DFT results

| Formula | Case | Theory | Remark | Result |
|---|---|---|---|---|
| Si(100)-(2×1)-H with singly H-terminated dimer atoms | reaction Si-H* + HfCl4 → Si-Cl* + HfHCl3 (ligand's swap with surface hydrogen), surface cell area 1.18 nm² | RPBE//r2SCAN+rVV10 | not checked against measurements | activation energy from the adsorbed state 1.17 eV; transition state energy with respect to the isolated reactants 1.58 eV; reverse barrier from the adsorbed products 0.12 eV; overall activation energy, largest rise from any state to a later one, with desorption included 1.58 eV |
| amorphous HfO<sub>2</sub> film surface carrying 6.7 fluorine atoms per nm² | ligand transfer F* + SiCl2(CH3)2 → Cl* + SiFCl(CH3)2, which hands Cl to a top Hf atom (originally bonded to 5 F and 1 O), surface unit cell of 1.19 nm² | HSE06-D3(BJ)//r2SCAN+rVV10 | r2SCAN+rVV10 missed its lab check on barriers; a higher saddle may lie on the way; one patch of a glass that a learned potential made; the barrier may be largely the molecule's release from another site; the surface is metastable, as it has a lower form | activation energy from the adsorbed state 1.27 eV; TS energy relative to separated reactants 0.13 eV; reverse barrier from the adsorbed products 0.99 eV; overall energy barrier, desorption included (largest energy rise from any state to any later state) 1.27 eV |
| Cl-covered Si(001)-2×1 | reaction H(g) + Cl* → HCl(g) (abstraction by a radical) at a surface Ge atom next to Si, 2.36 nm² cell | r2SCAN+rVV10 | this method missed its lab check on barriers | activation energy from the adsorbed state 0.07 eV; transition state energy with respect to the isolated reactants 0.00 eV; reverse barrier from the adsorbed products 1.02 eV; overall activation energy, largest rise from any state to a later one, with desorption included 0.13 eV |
| α-quartz SiO2(0001) with 9.7 geminal silanols per nm² | etch step (*O)SiF3 + H2O(g) → *OH + SiF3(OH)(g) (H2O breaking the last Si-O back bond; once the site has reacted with 1 HF), 1.44 nm² cell | ωB97M-V//r2SCAN+rVV10 with a CCSD(T) cluster correction | r2SCAN+rVV10 missed its lab check on barriers | activation energy from the adsorbed state 1.34 eV; TS energy relative to separated reactants 1.07 eV; reverse barrier from the adsorbed products 1.39 eV; overall energy barrier, desorption included (largest energy rise from any state to any later state) 1.34 eV |
| clean Si(001)-2×1 with a single C atom at the nearest non-bonded equivalent surface site | reaction SiH4(g) → SiH3* + H* (dissociative adsorption) at the two atoms of one dimer (bare Si and bare Si), surface cell area 2.36 nm² | HSE06-D3(BJ)//r2SCAN+rVV10 | r2SCAN+rVV10 missed its lab check on barriers | activation energy from the adsorbed state 0.20 eV; transition state energy with respect to the isolated reactants -0.26 eV; reverse reaction barrier 2.09 eV |
| model native oxide of Cu: Cu<sub>2</sub>O(100), bridging OH coverage 5.6 per nm² | reaction O-H* + Hf(OiPr)4 → O-Hf(OiPr)3* + iPrOH (Hf(OiPr)4 = tetraisopropoxohafnium), 1.43 nm² surface unit cell | rev-vdW-DF2//r2SCAN+rVV10 | r2SCAN+rVV10 missed its lab check on barriers; crowded by its periodic images; includes a rearrangement of the surface | activation barrier from the adsorbed state 0.10 eV |
| amorphous Si3N4 with 4.3 NH2 and 4.3 NH per nm² | reaction [C4H10N]H* + RuO4 → [C4H10N]ORuO2(OH)* at a full inhibitor layer of butylamine (bound by BuNH2 → C4H11N*; 1.7 per nm²), less one molecule per cell,, 1.16 nm² cell | rev-vdW-DF2//r2SCAN+rVV10 | not checked against measurements; a higher saddle may lie on the way; a lower path may exist; an unconfirmed saddle; its edge-sharing tetrahedra may be unusually reactive; one patch of a glass that a learned potential made; the adsorbed precursor is ionized, so this holds only at about one per cell; the slab has a lower form | activation barrier from the adsorbed state 1.00 eV |
| bare Co(0001) | reaction C4H9S* → C4H9* + S* at a full inhibitor layer of butanethiol (bound by BuSH → C4H9S* + ½ H2; 6.1 per nm²), 1.47 nm² cell | r2SCAN+rVV10 | this method missed its lab check on layers' densities and losses; other bonds change too | energy barrier to reaction 0.97 eV |
| bare W(110) slab | reaction [C5H7O2]* + Mo(C6H6)2 → [C5H7O2]Mo(C6H6)* + C6H6 at a full inhibitor layer of acetylacetone (enol) (bound by Hacac → C5H7O2* + ½ H2; 2.7 per nm²), 1.48 nm² surface unit cell | rev-vdW-DF2//r2SCAN+rVV10 | not checked against measurements; from a constrained structure, not a true saddle | activation barrier from the adsorbed state 2.26 eV |
| YF3(010) | ligand transfer F* + BCl3 → Cl* + BFCl2, which hands Cl to a top Y atom (originally bonded to 8 F), 1.66 nm² cell | r2SCAN+rVV10 | this method missed its lab check on barriers; a lower path may exist; the saddle may be that of another motion | activation energy from the adsorbed state 0.27 eV; TS energy relative to separated reactants -0.71 eV; reverse barrier from the adsorbed products 0.13 eV; overall energy barrier, desorption included (largest energy rise from any state to any later state) 0.49 eV |
| non-crystalline SiCN hydrogenated to 39 at.% H (cell formula Si<sub>36</sub>N<sub>22</sub>C<sub>28</sub>H<sub>54</sub>) | reaction Si-C + HF → Si-F + H-C of one molecule with one Si-C bond, for the bond with the lowest-energy transition state found | rev-vdW-DF2 on r2SCAN+rVV10 geometries | barely checked against measurements; the glass is a bond-switching model; probably about 0.2 eV too low, to judge by coupled cluster on molecules | E<sub>a</sub> (from the molecule's lowest state next to the bond) 0.55 eV |